Calculated properties

Within TASK, a single oxygen vacancy near the interface between (100)-oriented orthorhombic Hf0.5Zr0.5O2 and the amorphous Al2O3 beneath it (a-Al2O3 side, 2.9 Å from interface 2, site with 3 Al nearest neighbors) (remark: one site in one model; shallow levels aren't counted; a lower structure may be missing) is found to have a preferred charge state with E_F at the top of the valence band of orthorhombic Hf0.5Zr0.5O2 of 2 e and a favored charge state at E_F = E_C of orthorhombic Hf0.5Zr0.5O2 of 0.00 e. Within r2SCAN ΔSCF, an In atom (neighbours O at 2.05, 2.05, 2.15, 2.24 and 2.28 Å; nearest metal Zn at 3.06 Å) in a-In–Ga–Zn–O with cation ratio In:Ga:Zn = 2:1:3 (no defects, quench #4) (remark: not checked against measurements; a learned potential made the glass) is found to have an In 3d binding energy relative to the average for indium in the defect-free film of 0.12 eV. Within r2SCAN, an O atom (bonded to 1 In and 3 Zn; to 1 In and 2 Zn without the defect; 2.78 Å from the defect) at interstitial H (charge -1; as H on metal; nearest metals Zn at 1.7 Å, Zn at 1.8 Å, Zn at 2.9 Å, Zn at 2.9 Å and In at 3.1 Å) in a-In–Ga–Zn–O with cation ratio In:Ga:Zn = 5:1:6 (remark: not checked against measurements; a learned potential made the glass; usually not the lowest form at this charge; without the cell's charged background, about 0.2 eV higher per unit of positive charge; with the core hole its sign may differ) is found to have an initial-state O 1s binding energy relative to the average for oxygen in the defect-free film of -0.21 eV and an initial-state chemical shift of the O 1s XPS binding energy from the same atom's defect-free value of 0.01 eV. Within rev-vdW-DF2, a bilayer of boron phosphide on WSSe (Se-W-S from the bottom) in AbA Bc stacking (stacking sequence read from the bottom up, capital letters denote anions, lattice-matched by strain) (remark: not checked against measurements; sensitive to the choice of valence shells) is found to have a vdW gap d_vdW (atomic plane to atomic plane) of 3.279 Å.